DFT results

Within RPBE, the v_Ag–Cr_Ag pair in Ag (space group No. 225) (lowest-energy structure on the migration pathway) is found to have a local moment of the impurity atom of 4.0 μ_B and a change in total magnetic moment due to the defect of 4.6 μ_B.